## SrHSBr (space group P63mc, hexagonal), (11-20) surface, 9.3 Å thick layer
HSE06 results
computed minimum direct band gap: 4.745 eV

## CdZn2S2Se (space group P63mc, hexagonal), (10-10) surface, 3.4 Å thick layer
HSE06 results
computed minimum direct band gap: 3.235 eV

## WPd12In3 (space group P4/mmm, tetragonal), neutral Va_Pd defect (site 4 of 5), 32-atom simulation cell
rVV10 results
average DOS within approximately ±0.4 eV of the Fermi level: 0.559 states/eV per atom

## TaNbMo2C2 (space group P3m1, trigonal)
r2SCAN results
lattice parameter a: 3.098 Å
lattice parameter c: 9.518 Å

## SrLa3Zn2 (space group P4/mmm, tetragonal), (1 0 1) surface, 14.5 Å thick layer
r2SCAN results
average DOS within approximately ±0.2 eV of the Fermi level: 1.155 states/eV per atom

## TiCo (space group Pm-3m), Al substituting for Co, 1 in 16
PBEsol+DMFT results
largest screened d-shell local moment in the paramagnetic phase: 0.494 μ_B
largest instantaneous d-electron local moment: 1.628 μ_B

## Zr3SSe3Te2 (space group P3m1, trigonal), P_Te defect (site 1 of 2), substitution level 1/8
LDA results
average DOS within approximately ±0.4 eV of the Fermi level: 0.246 states/eV per atom

## V2AgO6 (space group P-1), (110) surface, 9.9 Å film
TASK results
net magnetic moment μ: 0.1 Bohr magnetons per atom

## Li2CuSn2 (space group I41/amd), (001) surface, 9.6 Å film
r2SCAN+SOC results
average DOS within approximately ±0.2 eV of the Fermi level: 0.482 states/eV per atom

## Cu2SiSeTe2 (space group Cmc21, orthorhombic)
r2SCAN results
average volume per atom: 24 Å³ per atom

## Mg2ZnN2 (space group C2/m, monoclinic), (1 0 0) surface, 13.9 Å thick layer
PBEsol results
E_surf: 1.3 J m-2

## Au5Ag2In6Sb2 (space group P1, triclinic), Sn_In defect (site 4 of 6), substitution level 1/12
v2-sregTM results
average DOS within approximately ±0.4 eV of the Fermi level: 0.327 states/eV per atom